Simulation summary

Within PBEsol on HSE06 geometries, Ir_Ge in rutile GeO₂ (P4₂/mnm) (charge 0, spin 1/2, about D2h symmetry, nucleus: Ge with 6 O at 1.86 to 1.92 Å, 2.92 Å from the atom with the most spin, mean of 2 alike) (remark: the isotropic part lacks core polarization) is found to have an isotropic ⁷³Ge hyperfine coupling a of 3.18 MHz and an axial ⁷³Ge hyperfine coupling b (A∥ = a + 2b) of -0.06 MHz. Within PBEsol on HSE06 geometries, a substitutional vanadium impurity at the Si site in zinc-blende SiGe (an ordered alloy, charge -1, spin 1, about Td symmetry, nucleus: Ge with 4 Si at 2.39 to 2.40 Å, 6.06 Å from the atom with the most spin, mean of 12 alike) (remark: the isotropic part lacks core polarization) is found to have an isotropic ⁷³Ge hyperfine coupling a of 0.72 MHz and an axial ⁷³Ge hyperfine coupling b (A∥ = a + 2b) of 0.09 MHz. Within r2SCAN on HSE06 geometries, N on Ge's site next to a vacancy of Ge in diamond-cubic Ge (Fd-3m) (at the measured lattice, charge -2, spin 1/2, about Cs symmetry, nucleus: Ge with 4 Ge at 2.46 to 2.53 Å, 2.53 Å from the atom with the most spin, mean of 2 alike) (remark: probably depends on the cell's size; sensitive to the k-mesh; the isotropic part lacks core polarization) is found to have an isotropic ⁷³Ge hyperfine coupling a of -29.6 MHz and an axial ⁷³Ge hyperfine coupling b (A∥ = a + 2b) of -3.52 MHz.